DFT results

Q: What does PBEsol give for Sb_1 on Ti(0001) (remark: the same calculation in r2SCAN+rVV10 missed its lab check on barriers; the program warned about an electronic state)?
A: The lowest hopping diffusion barrier is 0.087 eV.

Task: estimate the RPBE result for one Pt atom adsorbed on θ-TaN(0001) with NH occupying every site of the next N layer (remark: the same calculation in r2SCAN+rVV10 missed its lab check on barriers; an idealized termination).
Answer: lowest hopping diffusion barrier 0.356 eV

Q: What does r²SCAN+rVV10 give for an individual Ag adatom on the (2×1) reconstruction of Ge(100) with all dimer atoms singly H-terminated (remark: this method missed its lab check on barriers; it lies within the top layers, so is no ordinary adatom; may depend on the cell and k-mesh)?
A: The lowest hopping diffusion barrier is 0.149 eV.

Q: What does rev-vdW-DF2 give for a single Ir adatom on monolayer MoS2 under 1.5% of biaxial tension (remark: the same calculation in r2SCAN+rVV10 missed its lab check on barriers)?
A: The lowest hopping diffusion barrier is 0.959 eV.